Calculated properties

Within HSE12, Au₅Pd₃Pt₄ [Cm, #8] (remark: doubtful) is found to have an energy of mixing from PtPd2 and PtAu2 in the P-3m1 structure of -45.10 meV/atom.